Simulation summary

crystal; space group; system; theory; remark; result
Na2SnBr4; Cmmm; -; WC; -; compression modulus 13 GPa
Ba2ZrS2Te2; I4/mmm; -; mBEEF; -; calculated bandgap energy 0.5 eV
Pb3S4Zn; Pmn21, no. 31; -; PET-MAD-S 1.6 (machine-learned potential); -; heat of formation -0.7 eV atom⁻¹
K2NbO6Ta; Cm, no. 8; +2% uniaxial strain along [001]; PBEsol; without LO-TO splitting; highest phonon wavenumber at q = 0 (without LO–TO splitting) 822 cm^-1